First-principles data

HISS predicts that trigonal LaMnO6Sb (No. 149) (at 3 GPa) (remark: doubtful) has a conduction-band effective mass of 1.90 m₀.

DFT-PBEsol predicts that trigonal AgBaMnNaO8V2 (No. 156) has a conduction-band effective mass of 1.21 m₀.

DFT-PBEsol gives wolframite-type InO4V (No. 13) (+2% biaxial strain in the (100) plane, other dimensions held) a conduction-band effective mass of 1.88 m₀.

MVS predicts that trigonal PtS6SnZr (No. 156) (+0.5% biaxial strain in the (0001) plane) has a conduction-band effective mass of 0.69 m₀.

rev-vdW-DF2 gives monoclinic Ge2SeSn2Te3 (No. 6) (+1.6% uniaxial strain along [010], other dimensions held) (remark: doubtful) a conduction-band effective mass of 0.19 m₀.

MS2 gives rhombohedral Nb2O8Pb3 (No. 166) (on the lattice of Ba3Nb2O8) a conduction-band effective mass of 1.61 m₀.

optB88-vdW predicts that P2Te2S (R-3m) has a conduction-band effective mass of 0.10 m₀.

rev-vdW-DF2 predicts that Hf4SnS6Se4 (P3m1) (at 0.5 GPa) has a conduction-band effective mass of 0.51 m₀.

DFT (LDA) gives monoclinic AlCu2InO4 (No. 10) (at 4.5 GPa) a conduction-band effective mass of 0.58 m₀.

DFT (LDA) gives C4H12Br6O4Ta2 (P-1) (at 0.5 GPa) (remark: doubtful) a conduction-band effective mass of 6.38 m₀.

DFT-HSE06 predicts that tetragonal AlAuGeSe4 (No. 82) (on the lattice of AuAlSiSe4) has a conduction-band effective mass of 0.17 m₀.

DFT-r2SCAN predicts that triclinic Al3InN6Y2 (No. 1) has a conduction-band effective mass of 0.32 m₀.